First-principles data

Within r²SCAN, Co3PTa2 [P6_3/mmc] is found to have a Ta local moment of 0.12 Bohr magnetons and a Co local moment of 0.15 Bohr magnetons.
BaP2Pt2Y [P-3m1] was studied in r²SCAN, where its Fermi-level density of states equals 0.19 per eV per atom.
GaMoTaTi [P4mm] was studied in r²SCAN, where its Fermi-level density of states equals 0.36 per eV per atom.
Within r²SCAN, KMnP [P4/nmm] is found to have an energy offset ΔE to the next same-spin valence band of 0.00 eV.